P vacancy near the pseudomorphic In0.5Ga0.5P/GaAs(001) interface, 6.3 angstroms inside the In0.5Ga0.5P from interface 1, at a site with 2 Ga and 2 In bonds
functional: r2SCAN
remark: one site in one model; one charge is only metastable; the same calculation in HSE06 missed its lab check
E_t − E_v (-1/-2), GaAs: 1.03 eV

V_Ga close to the interface of Al2O3 on the Ga-terminated (001) face of GaAs, at 0.1 Å into GaAs off interface 1, the cation-terminated GaAs (001) upper face bordering Al2O3, with bonds to 2 As and 3 O
functional: TASK
remark: one site in one model; a metastable level in HSE06; includes a wider rearrangement of the stack; not converged with the cell's size; the same calculation in HSE06 missed its lab check
E_t − E_v (0/-1), GaAs: 0.03 eV
E_t − E_v (-1/-2), GaAs: 0.67 eV
E_t − E_v (-2/-3), GaAs: 0.44 eV